First-principles data

[HSE] VAlO3 [P21/m], (100) surface, 9.8 Å film (remark: not the ground state): electron affinity = 3.55 eV
[HSE] ZrNbB2 [Amm2], neutral Zr vacancy, 28-atom cell: density of states within about 0.4 eV of the Fermi level = 0.316 states/eV per atom
[HSE] CaNi2In2 [I4/mmm], neutral Ca-on-In antisite, 25-atom cell, from the pure elements (remark: doubtful: it includes the strain energy of another functional's geometry): formation energy = 0.59 eV
[GGA-PBEsol] Al₈Cu₂Ag₃Ni [No. 6]: density of states within about 0.4 eV of the Fermi level = 0.347 states/eV per atom, energy of mixing from Ag2CuAl4 and Ni2CuAl4 in the R3m structure = 12.67 meV/atom